First-principles data

compound; theory; remark; result
PtSb/AlGaN2 (0001) interface; r2SCAN with HSE06 band edges; this method failed its lab check; "electron Schottky barrier 1.60 eV; hole Schottky barrier 2.58 eV"
tetragonal InGaP2 (112) [zincblende (110)]/tetragonal AlInAs2 (112) [zincblende (110)] interface, coincidence cell 2; r2SCAN+rVV10 with HSE06 band edges; not checked against measurements; "valence band offset ΔEv (positive if lower in the substrate) -0.22 eV; conduction band offset ΔEc (positive if lower in the substrate) 0.16 eV"
TiN (001) on a Si-terminated X1 oxyorthosilicate-structured La2SiO5 (010) substrate; r2SCAN+rVV10 with HSE06 band edges; -; electron Schottky barrier 1.20 eV
W(110) on TaN(110) (rock salt structure); r2SCAN+rVV10; -; interface distance d_int 2.02 angstrom
ScIr2/GaP (110) interface; r2SCAN with HSE06 band edges; this method failed its lab check; "electron Schottky barrier 1.05 eV; hole Schottky barrier 1.18 eV"
Pm-3m HfRu(111) on R-3c FeBO3(0001); r2SCAN+rVV10; this method failed a lab check: work of separation; work of separation 2.64 J/m²
cubic MgAl2O4 (100) on top of tetragonal TiAl (110); r2SCAN+rVV10; "an idealized interface; this method failed its lab check"; "frozen-ion inverse interfacial capacitance 0.7 m²/F; frozen-ion interfacial contribution to the equivalent oxide thickness 0.2 angstrom"
CsCl-type SmRh (110) on top of trigonal CaZn2P2 (0001); r2SCAN+rVV10; this method failed a lab check: work of separation; work of separation 1.84 J/m²
interface between crystalline IrPd and a-ZrO2, with 2 O/nm² at the interface; DFT (r2SCAN); "a learned potential made the glass; this method failed its lab check"; eWF 5.438 eV
NiGe/CdTe (001) interface; DFT (r2SCAN); -; interfacial energy σ 1.15 J/m²
monoclinic Cu2SiSe3 (010)/rhombohedral NaInSe2 (10-14) interface; r2SCAN+rVV10 with HSE06 band edges; -; "valence band offset ΔEv (positive if lower in the substrate) 1.23 eV; conduction band offset ΔEc (positive if lower in the substrate) 0.86 eV"
hexagonal Dy (10-10)/rhombohedral CuAlO2 (01-12); r2SCAN+rVV10 with HSE06 band edges; "this method failed a lab check: a barrier's change between two metals on one substrate; 4f levels left out"; "electron Schottky barrier 1.11 eV; hole Schottky barrier 2.39 eV"
MoSi2-type TaNi2 (110) on top of cubic CuBr (110); r2SCAN+rVV10; -; "shortest distance across the interface 2.35 angstrom; interface dipole potential -0.20 eV"
MoSe2 on HfS2; r2SCAN+rVV10; -; "interface binding energy 15.50 meV Å⁻²; vertical distance between the layers 3.449 angstrom; interface dipole energy -0.05 eV"
Na (110) on an Al-terminated 211 MAX-structured V2AlC (0001) substrate; r2SCAN+rVV10; -; "work of separation 1.00 J/m²; W_adh (upper limit 2 × metal surface energy) 0.53 J/m²; wetting angle 0 degrees; interface distance d_int 2.79 angstrom"
Au on O-terminated diamond(110); r2SCAN with HSE06 band edges; this method failed its lab check; "electron Schottky barrier 2.05 eV; hole Schottky barrier 3.24 eV"